3R-MoSSe, two-dimensional (2D) nanosheet, layer count 1 | PBE+D3(BJ) | energy of cleavage 0.56 J m-2
MgZnO2 (Pmn21), (100) surface, 5.0 Å film | PBE+D3 | electron affinity 3.60 eV
(001)-oriented bcc Mo surface, 6.3 Å slab | PET-OMat-S (machine-learned potential) | surface energy per unit area 3.11 J m-2; vs measured: Mo (Im-3m): mean surface energy 1.96 J/m² (solid at melting point)
antifluorite K2O (Fm-3m), neutral K vacancy, 48-atom cell, K-rich | r²SCAN+D4 | formation energy 1.97 eV
(11-20)-oriented CoPt₂NiSi₂ surface (R3m), 5.7 Å slab | DFT-PBEsol | workfunction 5.07 eV
Nb2TiC3 (Immm), (010) surface, 4.4 Å film | DFT-PBE | DOS near E_F (about ±0.2 eV) 0.432 states/eV per atom
ordered Ga₀.₅AlIn₀.₅O₃ (R3) | vdW-DF-cx | mixing energy relative to GaAl₃O₆ and GaIn₃O₆ in the R3 structure 45.20 meV per atom
InGa3Al2Sb6 (P3m1), neutral Al vacancy (site 1 of 2), 36-atom cell | DFT-PBE (remark: doubtful: the moment doesn't fit the electron count, so bands are partly filled on this k-mesh) | net magnetic moment of the simulation cell (spin only) 0.559 μB | maximum local spin moment 0.143 μB
GeAsSe (Pnna), sheet, 3 layers | PBEsol+D3(BJ) (remark: doubtful) | directional harmonic mean hole mass ⟨1/m_h*⟩⁻¹ 1.413 mₑ
tetrataenite (NiFe), (110) facet, 7.1 Å slab | vdW-DF2 | DOS near E_F (about ±0.2 eV) 1.067 states/eV per atom | spin polarization around the Fermi energy -73.24 % | maximum local spin moment 3.006 μB
Sc₃TiN₄ (Pm-3m) | DFT-PBEsol | B_0 234 GPa
(001)-oriented high-temperature BaGeO₃ surface, 12.8 Å slab | DFT (r2SCAN) | electron affinity 1.33 eV